DFT results

rev-vdW-DF2 gives Na2Ba6PN in P-3m1 (remark: doubtful: it includes the strain energy of another functional's geometry) an excess enthalpy over a mechanical mixture of P63/mmc NaBa3N and P63/mmc NaBa3P of 22.93 meV per atom.